Computed values

Task: estimate the r²SCAN+rVV10 result for Ag5SiTe6 (space group #12).
Answer: principal component of the electric field gradient at the silicon site 0.42 ×10²¹ V/m² and quadrupole asymmetry parameter for silicon 0.01

Q: What does DFT-r2SCAN give for CaCu3Pt4O12 (space group #204)?
A: The principal component of the electric field gradient at the calcium site is -0.008 ×10²¹ V/m², the quadrupole asymmetry parameter for calcium is 0.30, the magnitude of C_Q(Ca) is 0.0079 MHz, the highest-frequency Ca NQR line is 0.0017 MHz, the principal component of the electric field gradient at the copper site is -4.47 ×10²¹ V/m² and the quadrupole asymmetry parameter for copper is 0.46.

Task: estimate the r²SCAN+rVV10 result for GdTlPo2 (space group #166).
Answer: calculated electronic band gap 0.7 eV

Q: What does DFT-r2SCAN give for Pd5Sn (space group #12)?
A: The average Bader charge of Pd is -0.18 e and the average Bader charge of Sn is 0.90 e.

Q: What does r²SCAN+rVV10 give for Cs5Tc2N6 (space group C2/c)?
A: The formation energy from the elements is -0.4 eV per atom.

Task: estimate the DFT-r2SCAN result for La3NiAg (space group #12).
Answer: logarithmic volume derivative of the magnetic moment 1.41 and inverse volume compressibility 37.6 GPa

Q: What does DFT-r2SCAN give for Ca2LaIn9 (space group #123)?
A: The unscreened plasma frequency is 5.64 eV, the v_F,rms is 8.28 ×10⁵ m/s, the ρλ is 13.6 ×10⁻¹⁶ Ω m², the lowest plasma frequency ω_p is 5.33 eV, the largest principal value of ω_p is 5.79 eV and the product of bulk resistivity and mean free path (ρ_0λ) along the optimal axis is 13.2 ×10⁻¹⁶ Ω m².

Q: What does r²SCAN+U give for CsCoVF6 (space group #2)?
A: The mean-field transition temperature T_MF is 20 K, the Weiss temperature θ_W is -39 K and the spin wave (SW) bandwidth W_SW is 5.6 meV.